amorphous Al₂O₃ bearing 7.2 OH groups per square nanometer, Al atom (bonded to 3 Cl, and to O of the surface) of intact adsorbed AlCl3, coverage 0.90 × 10¹⁴ cm⁻²
functional: r2SCAN ΔSCF on r2SCAN+rVV10 geometries
remark: its lab check passed, but had no case like this; one small patch, and a learned potential made the glass; the surface is metastable, as it has a lower form; a bond of the surface opens
Al 2p3/2 binding energy shift relative to the substrate peak: 0.84 eV
ΔBE_initial(Al 2p3/2) vs. substrate peak: 0.75 eV
final-state term of ΔE_B(Al 2p3/2) relative to the substrate peak: 0.09 eV